[r²SCAN] HfFeSb (space group F-43m): Hf spin moment magnitude (with SOC) = 0.27 μ_B, Fe spin moment magnitude (with SOC) = 1.52 μ_B, net spin magnetic moment including spin–orbit interaction = 1.00 μB per formula unit
[r²SCAN+U] Li4Cr3Sn2V3O16 (space group P1): Cr spin moment magnitude (with SOC) = 2.40 μ_B
[r²SCAN] monoclinic Sr2EuPtO6 (space group P2_1/c): Eu spin moment magnitude (with SOC) = 5.86 μ_B, Pt spin moment magnitude (with SOC) = 0.24 μ_B, net spin magnetic moment including spin–orbit interaction = 5.21 μB per formula unit
[r²SCAN] monoclinic KPuGeO5 (space group C2/c): Pu spin moment magnitude (with SOC) = 2.52 μ_B, net spin magnetic moment including spin–orbit interaction = 2.85 μB per formula unit
[r²SCAN+U] PuClF2 (space group Cmcm): Pu spin moment magnitude (with SOC) = 4.35 μ_B, net spin magnetic moment including spin–orbit interaction = 4.86 μB per formula unit
[r²SCAN] monoclinic Na2Cd2OsO6 (space group C2/m): Os spin moment magnitude (with SOC) = 0.79 μ_B
[r²SCAN] YbAgS2 (space group I41/amd): Yb spin moment magnitude (with SOC) = 0.43 μ_B, net spin magnetic moment including spin–orbit interaction = 0.53 μB per formula unit
[r²SCAN] Y2BiPuO8 (space group Cmmm): Pu spin moment magnitude (with SOC) = 1.18 μ_B
[r²SCAN+rVV10] tetragonal Cs3Pa2Se5F2 (space group I4/mmm): Pa spin moment magnitude (with SOC) = 0.36 μ_B
[r²SCAN+U] triclinic Ra2NpAmO6 (space group P-1): Np spin moment magnitude (with SOC) = 1.86 μ_B, Am spin moment magnitude (with SOC) = 5.00 μ_B
[r²SCAN] Ra2YRuO6 (space group Fm-3m): Ru spin moment magnitude (with SOC) = 1.57 μ_B
[r²SCAN] triclinic Pb3Yb4O12 (space group P-1): Yb spin moment magnitude (with SOC) = 0.85 μ_B
[r²SCAN] monoclinic SrFePuN3 (space group P2_1/m): Fe spin moment magnitude (with SOC) = 2.82 μ_B, Pu spin moment magnitude (with SOC) = 3.27 μ_B
[r²SCAN+rVV10] Tl3YbS3 (space group P21/m): Yb spin moment magnitude (with SOC) = 0.65 μ_B
[r²SCAN+U+rVV10] cubic Cs4TlMn3Br12 (space group Im-3m): Tl spin moment magnitude (with SOC) = 0.19 μ_B, Mn spin moment magnitude (with SOC) = 4.43 μ_B
[r²SCAN+rVV10] Rb3Sc2CrTe6 (space group C2/m): Cr spin moment magnitude (with SOC) = 3.24 μ_B, net spin magnetic moment including spin–orbit interaction = 3.01 μB per formula unit